DFT results

compound; space group; system; method; DOS near E_F (about ±0.2 eV) [states/eV per atom]
TaNiAl2; I-4m2; (100) surface, 5.6 Å film; GGA-PBE; 0.711